We ran transition-state theory on rev-vdW-DF2//r2SCAN+rVV10 on the reaction O-H* + MoOCl4 → O-MoCl4(OH)* on OH-terminated α-cristobalite SiO₂(101) (single silanols, 4.9 OH/nm²) (surface cell area 1.63 nm², p = 10 Pa) (remark: this method missed its lab check on sticking probabilities; a higher saddle may lie on the way; the product can fall back, so it assumes a further step that takes 1 s; with estimated vibrations) and found that its log10 of the net rate per site in s⁻¹, ignoring competing reactions (150 °C) is -9.6, its log10 of the net rate per site in s⁻¹, ignoring competing reactions (250 °C) is -10.4, its log10 of the net rate per site in s⁻¹, ignoring competing reactions (350 °C) is -10.9 and its log10 of the net rate per site in s⁻¹, ignoring competing reactions (450 °C) is -11.2. We ran transition-state theory on rev-vdW-DF2//r2SCAN+rVV10 on the reaction Ru(chd)(CO)3 → Ru(chd)(CO)2* + CO* (Ru(chd)(CO)3 = tricarbonyl(1,3-cyclohexadiene)ruthenium) at a full inhibitor layer of butylphosphonic acid (bound by BuPO3H2 → PC4H10O3* + ½ H2; 5.7 per nm²) on clean Ru(0001) surface (surface cell area 1.57 nm², p = 10 Pa) (remark: not checked against measurements; a surface atom is drawn up, over an unknown barrier; from a constrained structure, not a true saddle; other bonds change too; the final products' energy is unknown; the reference layer relaxed to a lower form; the top may be a constrained point on the way into the layer; with estimated vibrations) and found that its log10 of the net rate per site in s⁻¹, ignoring competing reactions (150 °C) is -72.4, its log10 of the net rate per site in s⁻¹, ignoring competing reactions (250 °C) is -59.3 and its log10 of the net rate per site in s⁻¹, ignoring competing reactions (350 °C) is -50.4. When the reaction [C4H7O]* + MoOCl4 → Cl* + [C4H7O]MoOCl3* at a full inhibitor layer of butanal (bound by butanal → C4H7O* + ½ H2; 5.9 per nm²) on bare Mo(110) (1.54 nm² cell, gas at 10 Pa) is calculated with transition-state theory on r2SCAN+rVV10 (remark: not checked against measurements; each molecule is taken to wait as the bound ion; no saddle was found; the adsorbed precursor is ionized, so this holds only at about one per cell; the product can fall back, so it assumes a further step that takes 1 s; the products lie above the transition state; with estimated vibrations), the log10 of the net rate per site in s⁻¹, ignoring competing reactions (250 °C) is -20.4, the log10 of the net rate per site in s⁻¹, ignoring competing reactions (400 °C) is -16.1 and the log10 of the net rate per site in s⁻¹, ignoring competing reactions (550 °C) is -14.0. We ran transition-state theory on r2SCAN+rVV10 on the reaction HfCl4 → HfCl3* + Cl* at a full inhibitor layer of butylamine (bound by BuNH2 + OH* → C4H10N* + H2O; 4.2 per nm²), less one molecule per cell, on amorphous HfO₂ surface bearing 6.7 OH groups per nm² (surface cell area 1.19 nm², p = 10 Pa) (remark: not checked against measurements; an unconfirmed saddle; one patch of a glass that a learned potential made; the product can fall back, so it assumes a further step that takes 1 s; with estimated vibrations) and found that its log10 of the net rate per site in s⁻¹, ignoring competing reactions (150 °C) is -3.5, its log10 of the net rate per site in s⁻¹, ignoring competing reactions (250 °C) is -2.8 and its log10 of the net rate per site in s⁻¹, ignoring competing reactions (350 °C) is -2.4. When the reaction BuSH → SBu* + H* (by S-H scission; BuSH = butanethiol) on wurtzite-structure (B4) CoO(0001) with 5.7 bridging OH per nm², standing in for the native oxide of cobalt (surface cell area 1.40 nm², p = 10 Pa) is calculated with transition-state theory on rev-vdW-DF2//r2SCAN+rVV10 (remark: this method missed its lab check on sticking probabilities; a lower path may exist; an unconfirmed saddle; includes a rearrangement of the surface; the product can fall back, so it assumes a further step that takes 1 s; this method nearly closes the oxide's gap; with estimated vibrations), the log10 of the net rate per site in s⁻¹, ignoring competing reactions (150 °C) is 2.8, the log10 of the net rate per site in s⁻¹, ignoring competing reactions (250 °C) is -0.4, the log10 of the net rate per site in s⁻¹, ignoring competing reactions (350 °C) is -2.6 and the log10 of the net rate per site in s⁻¹, ignoring competing reactions (450 °C) is -4.1. We ran transition-state theory on r2SCAN+rVV10 on the reaction Ru(EtCp)2 → C14H17Ru* + H* (by C-H scission; Ru(EtCp)2 = bis(ethylcyclopentadienyl)ruthenium) at a full inhibitor layer of pyridine (bound by pyridine → C5H4N* + ½ H2; 4.7 per nm²) on bare Cu(111) (1.48 nm² cell, gas at 10 Pa) (remark: not checked against measurements; assumes that the H is carried off; the inhibitors move aside, over an unknown barrier; with estimated vibrations) and found that its log10 of the net rate per site in s⁻¹, ignoring competing reactions (150 °C) is -22.1, its log10 of the net rate per site in s⁻¹, ignoring competing reactions (250 °C) is -18.0 and its log10 of the net rate per site in s⁻¹, ignoring competing reactions (350 °C) is -15.2. When the reaction Hf(NMe2)4 → C8H23HfN4* + H* (by C-H scission; Hf(NMe2)4 = tetrakis(dimethylamido)hafnium) at a full inhibitor layer of diethyl sulfide (bound by Et2S → C2H5S* + C2H5*; 2.7 per nm²) on clean W(110) surface (surface cell area 1.48 nm², p = 10 Pa) is calculated with transition-state theory on r2SCAN+rVV10 (remark: not checked against measurements; assumes that the H is carried off; the inhibitors move aside, over an unknown barrier; with estimated vibrations), the log10 of the net rate per site in s⁻¹, ignoring competing reactions (150 °C) is -13.5, the log10 of the net rate per site in s⁻¹, ignoring competing reactions (250 °C) is -12.2 and the log10 of the net rate per site in s⁻¹, ignoring competing reactions (350 °C) is -11.3. When the reaction O-H* + RuO4 → O-RuO3(OH)* on β-Si₃N₄(0001) slab carrying 6.0 OH and 6.0 NH surface groups per nm² (surface cell area 1.50 nm², p = 10 Pa) is calculated with transition-state theory on r2SCAN+rVV10 (remark: this method missed its lab check on sticking probabilities; the product can fall back, so it assumes a further step that takes 1 s; the slab has a lower form), the log10 of the net rate per site in s⁻¹, ignoring competing reactions (150 °C) is -19.0, the log10 of the net rate per site in s⁻¹, ignoring competing reactions (250 °C) is -17.7, the log10 of the net rate per site in s⁻¹, ignoring competing reactions (350 °C) is -16.8 and the log10 of the net rate per site in s⁻¹, ignoring competing reactions (450 °C) is -16.2. We ran transition-state theory on optB88-vdW//r2SCAN+rVV10 on the reaction TiCl4 → TiCl3* + Cl* at a full inhibitor layer of bis(dimethylamino)dimethylsilane (bound by SiMe2(NMe2)2 → SiC4H12N* + C2H6N*; 1.1 per nm²) on pristine (100) surface of TiN (surface cell area 1.78 nm², p = 10 Pa) (remark: not checked against measurements; the product can fall back, so it assumes a further step that takes 1 s; with estimated vibrations) and found that its log10 of the net rate per site in s⁻¹, ignoring competing reactions (150 °C) is 2.0, its log10 of the net rate per site in s⁻¹, ignoring competing reactions (250 °C) is 1.8 and its log10 of the net rate per site in s⁻¹, ignoring competing reactions (350 °C) is 1.7. When the reaction C5HF6O2* + H2 → Hhfac + H* at a full inhibitor layer of hexafluoroacetylacetone (enol) (bound by Hhfac + OH* → C5HO2F6* + H2O; 2.7 per nm²) on amorphous Al₂O₃ surface bearing 7.2 OH groups per nm² (surface cell area 1.11 nm², p = 10 Pa) is calculated with transition-state theory on optB88-vdW//r2SCAN+rVV10 (remark: r2SCAN+rVV10 missed its lab check on layers' densities and losses; one patch of a glass that a learned potential made; the loss may only thin the layer; the slab has a lower form), the log10 of the net rate per site in s⁻¹, ignoring competing reactions (150 °C) is -21.6, the log10 of the net rate per site in s⁻¹, ignoring competing reactions (250 °C) is -15.9, the log10 of the net rate per site in s⁻¹, ignoring competing reactions (350 °C) is -12.4 and the log10 of the net rate per site in s⁻¹, ignoring competing reactions (450 °C) is -10.1. We ran transition-state theory on HSE06-D3(BJ)//r2SCAN+rVV10 on the reaction MoO2Br2 → MoO2Br* + Br* on hydroxylated m-ZrO₂(-111) with 4.5 bridging OH/nm² (surface cell area 1.33 nm², p = 10 Pa) (remark: r2SCAN+rVV10 missed its lab check on sticking probabilities; an approximate top, which may be no true saddle; an unconfirmed saddle; includes a rearrangement of the surface; the adsorbed molecule has a nearly broken bond; the product can fall back, so it assumes a further step that takes 1 s; with estimated vibrations) and found that its log10 of the net rate per site in s⁻¹, ignoring competing reactions (150 °C) is -0.9, its log10 of the net rate per site in s⁻¹, ignoring competing reactions (250 °C) is -0.8, its log10 of the net rate per site in s⁻¹, ignoring competing reactions (350 °C) is -0.7 and its log10 of the net rate per site in s⁻¹, ignoring competing reactions (450 °C) is -0.7. We ran transition-state theory on HSE06-D3(BJ)//r2SCAN+rVV10 on the reaction O-H* + Hf(OtBu)4 → O-Hf(OtBu)3* + tBuOH (Hf(OtBu)4 = tetrakis(tert-butoxo)hafnium) on Cu2O(100) with 5.6 bridging OH per nm² (a model of copper's native oxide) (1.43 nm² cell, gas at 10 Pa) (remark: r2SCAN+rVV10 missed its lab check on sticking probabilities; crowded by its periodic images; includes a rearrangement of the surface) and found that its log10 of the net rate per site in s⁻¹, ignoring competing reactions (150 °C) is 4.1, its log10 of the net rate per site in s⁻¹, ignoring competing reactions (250 °C) is 4.0, its log10 of the net rate per site in s⁻¹, ignoring competing reactions (350 °C) is 3.3 and its log10 of the net rate per site in s⁻¹, ignoring competing reactions (450 °C) is 2.1. When the reaction NH2* + AcOH → OAc* + NH3 (AcOH = acetic acid) on AlN(0001) surface terminated by NH₂ on three quarters of the top Al and by NH₃ on the remaining quarter (surface cell area 1.00 nm², p = 10 Pa) is calculated with transition-state theory on HSE06-D3(BJ)//r2SCAN+rVV10 (remark: r2SCAN+rVV10 missed its lab check on sticking probabilities; a lower path may exist; the polar slab has an unscreened field; with estimated vibrations), the log10 of the net rate per site in s⁻¹, ignoring competing reactions (150 °C) is -27.9, the log10 of the net rate per site in s⁻¹, ignoring competing reactions (250 °C) is -22.6, the log10 of the net rate per site in s⁻¹, ignoring competing reactions (350 °C) is -19.0 and the log10 of the net rate per site in s⁻¹, ignoring competing reactions (450 °C) is -16.4.